Pd_4 on fully CH3-terminated Si(111) (one CH3 on each top Si atom), most stable structure located, not reacted with the substrate by HSE06+D3(BJ)//r²SCAN+rVV10 (remark: the same calculation in r2SCAN+rVV10 missed its lab check; a much lower form may have been missed; rests on an intact structure that is metastable against reacting with the surface) => mean adsorption energy per atom relative to free atoms (positive = exothermic) 1.65 eV, fragmentation energy into adsorbed clusters of 2 and 2 atoms 0.61 eV
a 5-atom Pt cluster on TiN(111), with a full layer of NH in the places of the next N, lowest form found, unreacted with the surface by PBEsol (remark: the same calculation in r2SCAN+rVV10 missed its lab check; a larger cell may hold a lower, longer shape; rests on an intact structure that is metastable against reacting with the surface; the program warned about an electronic state; an idealized termination) => mean adsorption energy per atom relative to free atoms (positive = exothermic) 4.20 eV